Simulation summary

formula; symmetry; system; method; remark; substitution energy E_sub [eV]
Ca2CuO3; Immm; Te substituting for Cu, 1 in 5; PBEsol; -; 1.22
α-cristobalite germania; -; Ga-for-Ge substitution, 1 in 8; PET-OMat-S (machine-learned potential); -; 1.88
tetragonal CaZn11; No. 141; Al-for-Zn substitution (site 3 of 3), 1 in 22; MACE-MPA-0 (machine-learned potential); -; 0.10
orthorhombic Ca3Pt3Cu; No. 63; Au-for-Cu substitution, 1 in 6; SevenNet-0 (machine-learned potential); -; -0.40
tetragonal Cs3LaI6; No. 84; Y-for-La substitution, 1 in 4; SevenNet-0 (machine-learned potential); -; 0.45
monoclinic Sc6InAl5; No. 12; Ga-for-Al substitution (site 3 of 3), 1 in 10; LDA; doubtful: it includes the strain energy of another functional's geometry; -0.32
tetragonal FeGa3 (iron trigallide); No. 136; N-for-Ga substitution (3-fold site), 1 in 24; PBEsol; -; 2.93
orthorhombic AgCNS; -; Sn-for-Ag substitution, 1 in 8; HSE06; doubtful: it includes the strain energy of another functional's geometry; 1.68
orthorhombic AuAg2; No. 71; Cd-for-Au substitution, 1 in 9; HSE06; doubtful; -0.06
Mg2ZrPt9; P4/mmm; Pd substituting for Pt (site 1 of 4), 1 in 18; optB88-vdW; doubtful: it includes the strain energy of another functional's geometry; 0.23
PtCoO2; R-3m; F substituting for O, 1 in 14; PBEsol; -; 1.19
α-zinc orthovanadate; -; P-for-Zn substitution (site 1 of 2), 1 in 6; r²SCAN; -; 2.72
benitoite-type BaSi4O9; -; S-for-O substitution (3-fold site), 1 in 18; SevenNet-l3i5 (machine-learned potential); -; 3.98
cubic YRhSb; No. 216; La-for-Y substitution, 1 in 8; rMS-RPBEl; doubtful: it includes the strain energy of another functional's geometry; 0.25
rhombohedral Fe3IrSi4; No. 146; Ge-for-Si substitution (next to 6 Fe, 1 Ir and 6 Si), 1 in 16; MACE-MPA-0 (machine-learned potential); -; 0.87
cubic Pd3In; No. 221; Pb-for-Pd substitution, 1 in 24; r²SCAN; -; -0.26